First-principles data

According to r²SCAN, Ga31ZrO48 in Cm has a magnetic moment of 0.0 μB per atom. According to r²SCAN, scheelite-type AgTcO4 in #88 has a magnetic moment of 0.0 μB per atom. At the vdW-DF-cx level, Mo2ReSi in #131 shows a magnetic moment of 0.0 μB per atom. At the vdW-DF3-opt2 level, Ba2Pb2As2O in #166 shows a magnetic moment of 0.0 μB per atom. According to r²SCAN, Nb in #51 has a magnetic moment of 0.0 μB per atom. According to HSE06, Tl2Ta4O11 in #15 has a magnetic moment of 0.0 μB per atom. According to HSE06, PbCu2O3 in Pmmn has a magnetic moment of 0.0 μB per atom. According to r2SCANh, KPb7Ti15TcO40 in #8 has a magnetic moment of 0.0 μB per atom. According to r²SCAN, GaTaTe in #129 has a magnetic moment of 0.0 μB per atom. According to r2SCAN+rVV10, CsAsO3 in #14 has a magnetic moment of 0.0 μB per atom. According to r2SCAN+rVV10, Zn38PtGeTe40 in Pm has a magnetic moment of 0.0 μB per atom. At the r2SCAN+rVV10 level, ZnBe3Te4 in #160 shows a magnetic moment of 0.0 μB per atom. According to r²SCAN, Fe6AlTe3 in Cmcm has a magnetic moment of 1.7 μB per atom. At the r²SCAN level, SmNi2Si2 in I4/mmm (remark: 4f moments left out) shows a magnetic moment of 0.0 μB per atom. According to r²SCAN, BiTa3O9 in #62 has a magnetic moment of 0.0 μB per atom. According to r²SCAN, MgVO2 in #13 has a magnetic moment of 0.0 μB per atom. At the r²SCAN level, BaIr2Ga4Ge in #140 shows a magnetic moment of 0.0 μB per atom. According to r²SCAN, Cr3Ru2CdGe in #129 has a magnetic moment of 0.1 μB per atom. At the r2SCAN+rVV10 level, bixbyite-type Bi2O3 shows a magnetic moment of 0.0 μB per atom. According to SCAN, Ba2LuAgO3Te in #129 has a magnetic moment of 0.0 μB per atom. At the r2SCAN+rVV10 level, TlLaTe2 in #166 shows a magnetic moment of 0.0 μB per atom. According to r2SCAN+rVV10, Fe2TiSi in Fm-3m has a magnetic moment of 0.0 μB per atom. According to r²SCAN, Nb2CoAl3 in #194 (remark: the magnetic order is undecided) has a magnetic moment of 0.0 μB per atom. At the r²SCAN level, MgZnVO4 in #74 shows a magnetic moment of 0.0 μB per atom. According to r2SCANh, Si16C15O in #6 has a magnetic moment of 0.0 μB per atom. According to r²SCAN, La4Ta2O11 in P42/n has a magnetic moment of 0.0 μB per atom. At the r2SCAN+rVV10 level, Ge31TcTe8Se24 in #160 shows a magnetic moment of 0.0 μB per atom. According to r²SCAN, Ti4GaC3Sb in #160 has a magnetic moment of 0.0 μB per atom. According to r²SCAN, InTiTaO6 in #149 has a magnetic moment of 0.0 μB per atom. At the r2SCAN+rVV10 level, Ca2BiAlO6 in #14 shows a magnetic moment of 0.0 μB per atom. At the r²SCAN level, La2Th2CN3 in #166 shows a magnetic moment of 0.0 μB per atom. According to r2SCAN+rVV10, ZnSnN2 in #157 has a magnetic moment of 0.0 μB per atom.